Simulation summary

compound & space group & case & method & remark & isotropic hyperfine constant a(²⁹Si) [MHz] & ²⁹Si anisotropic hyperfine parameter b (with A∥ = a + 2b) [MHz] \\
\hline
4H-SiC & - & Cr-on-Si substitution (CrSi), 4H polytype, charge -1, spin 3/2, on the quasi-cubic site of Si, about Cs symmetry, nucleus: Si with 4 C at 1.85 to 1.91 Å, 3.12 Å from the atom with the most spin, mean of 2 alike & r2SCAN on HSE06 geometries & the isotropic part lacks core polarization & -11.5 & -0.69 \\
diamond cubic Si & Fd-3m & interstitial Ta, charge +1, spin 1, about C3v symmetry, nucleus: Si with 4 Si at 2.35 to 2.36 Å, 4.52 Å from the atom with the most spin, mean of 3 alike & DFT-HSE06 & the ground state is unsure; sensitive to the k-mesh; the isotropic part lacks core polarization & 4.72 & 0.30 \\